We ran r²SCAN ΔSCF on r²SCAN+rVV10 geometries on a surface Ta atom (bonded to 5 N, and to F of the adsorbate; 0.5 Å below the adsorbate-free surface's top heavy atom) beside reacted HF (split into F (on Ta) and H (on Ta)) on TaN(100) (cubic, clean, distorted) (coverage 0.65 per nm²) (remark: its lab check passed, but had no case like this; the thin slab distorts; the surface is metastable, as it has a lower form; the slab is probably too thin, so it may be 0.4 eV off; other products may be lower) and found that its XPS chemical shift of Ta 4f7/2 from the substrate component is 0.33 eV, its Ta 4f7/2 initial-state shift vs. the substrate line is 0.14 eV and its final-state term of ΔE_B(Ta 4f7/2) relative to the substrate peak is 0.19 eV.